{"compound": "rhombohedral CuInSn", "space_group": "R-3m", "system": "neutral V_Cu defect, 24-atom cell, from the pure elements", "method": "hybrid DFT (HSE06)", "remark": "doubtful: it includes the strain energy of another functional's geometry", "formation energy [eV]": 0.3}
{"compound": "TaW6Mo", "space_group": "P4/mmm", "system": "neutral Mo-on-W antisite (site 3 of 3), 32-atom cell, from the pure elements", "method": "hybrid DFT (HSE06)", "remark": "doubtful: it includes the strain energy of another functional's geometry", "formation energy [eV]": 0.0}
{"compound": "tetragonal ScRuFe2C", "space_group": "P4/mmm", "system": "neutral V_Ru defect, 30-atom cell, from the pure elements", "method": "N12", "remark": "doubtful: it includes the strain energy of another functional's geometry", "formation energy [eV]": 2.0}
{"compound": "tetragonal MgSc14Hf", "space_group": "P4/mmm", "system": "neutral Sc_i defect, 32-atom cell, from the pure elements", "method": "r2SCAN+SOC", "remark": "doubtful: it includes the strain energy of another functional's geometry", "formation energy [eV]": 2.0}
{"compound": "tetragonal Au7AgGa2Sb2", "space_group": "I4/mmm", "system": "neutral C_i defect, 24-atom cell, from the pure elements", "method": "DFT-PBEsol", "formation energy [eV]": 3.1}
{"compound": "monoclinic ScGa4Al3N8", "space_group": "Cm", "system": "neutral O_i defect, 32-atom cell, from the pure elements", "method": "DFT (r2SCAN)", "formation energy [eV]": 0.3}
{"compound": "rhombohedral Hf3Rh4In", "space_group": "R-3m", "system": "neutral V_Hf defect (14-fold site), 32-atom cell, from the pure elements", "method": "PET-OMat-S (machine-learned potential)", "formation energy [eV]": 2.3}
{"compound": "cubic ordered Ta0.4375Nb0.5625", "space_group": "Pm-3m", "system": "neutral V_Ta defect (site 3 of 3), 32-atom cell, Nb-rich", "method": "r2SCAN+SOC", "remark": "doubtful: it includes the strain energy of another functional's geometry", "formation energy [eV]": 2.4}
{"compound": "K2BaThS4", "space_group": "P2/m", "system": "neutral Ba vacancy, 32-atom cell, from the pure elements", "method": "PET-OMat-S+D3(BJ) (machine-learned potential)", "formation energy [eV]": 7.3}
{"compound": "Au2Cu3InSn6", "space_group": "P-3m1", "system": "neutral Cu vacancy (next to 2 Au and 6 Sn), 36-atom cell, from the pure elements", "method": "DFT (r2SCAN)", "formation energy [eV]": 0.2}
{"compound": "rhombohedral Al7P5As2", "space_group": "R3m", "system": "neutral V_As defect (site 1 of 2), 56-atom cell, from the pure elements", "method": "MACE-MPA-0 (machine-learned potential)", "formation energy [eV]": 3.1}
{"compound": "trigonal Pd7Au2", "space_group": "P-31m", "system": "neutral Pd_Au defect, 27-atom cell, Au-rich", "method": "hybrid DFT (HSE06)", "remark": "doubtful: it includes the strain energy of another functional's geometry", "formation energy [eV]": 0.2}
{"compound": "Rh3Al", "space_group": "P4/mbm", "system": "neutral Al-on-Rh antisite (12-fold site), 32-atom cell, Al-rich", "method": "hybrid DFT (HSE06)", "remark": "doubtful: it includes the strain energy of another functional's geometry", "formation energy [eV]": -1.8}
{"compound": "tetragonal YRu2Ga2B", "space_group": "P4/mmm", "system": "neutral Ru_Ga defect, 24-atom cell, from the pure elements", "method": "SevenNet-0 (machine-learned potential)", "formation energy [eV]": 2.2}
{"compound": "cubic Rb2MgCdF6", "space_group": "Fm-3m", "system": "neutral F_i defect, 30-atom cell, from the pure elements", "method": "DFT-PBEsol", "formation energy [eV]": 1.0}
{"compound": "orthorhombic Na2PtTe2", "space_group": "Cmc2_1", "system": "neutral V_Na defect (8-fold site), 30-atom cell, from the pure elements", "method": "DFT-PBEsol", "formation energy [eV]": 1.9}
{"compound": "CaLa5S8", "space_group": "I-4", "system": "neutral S interstitial, 28-atom cell, from the pure elements", "method": "hybrid DFT (HSE06)", "remark": "doubtful: it includes the strain energy of another functional's geometry", "formation energy [eV]": 0.1}
{"compound": "Mn2RuC6N6", "space_group": "P-31m", "system": "neutral Mn vacancy, 30-atom cell, from the pure elements", "method": "r2SCAN+rVV10", "remark": "doubtful: it includes the strain energy of another functional's geometry", "formation energy [eV]": 3.9}
{"compound": "monoclinic AlB2P2As", "space_group": "P2_1", "system": "neutral V_B defect (next to 4 P), 48-atom cell, from the pure elements", "method": "MACE-MPA-0 (machine-learned potential)", "formation energy [eV]": 1.7}
{"compound": "tetragonal HfPt2Ag", "space_group": "P4/mmm", "system": "neutral Pt_Hf defect, 32-atom cell, from the pure elements", "method": "r2SCAN+rVV10", "remark": "doubtful: it includes the strain energy of another functional's geometry", "formation energy [eV]": 3.1}
{"compound": "tetragonal Zr2RhPt3Si4", "space_group": "P-4m2", "system": "neutral V_Rh defect, 40-atom cell, from the pure elements", "method": "DFT (r2SCAN)", "formation energy [eV]": 2.4}
{"compound": "rhombohedral Ca2Y2Au3", "space_group": "R-3m", "system": "neutral V_Y defect, 28-atom cell, from the pure elements", "method": "DFT-PBEsol", "formation energy [eV]": 1.9}
{"compound": "tetragonal Pd14InSb", "space_group": "P4/mmm", "system": "neutral V_Pd defect (site 1 of 5), 32-atom cell, from the pure elements", "method": "DFT-PBEsol", "formation energy [eV]": 1.6}
{"compound": "monoclinic Sr2ZrTiO6", "space_group": "C2/m", "system": "neutral V_Zr defect, 40-atom cell, from the pure elements", "method": "DFT (r2SCAN)", "formation energy [eV]": 16.8}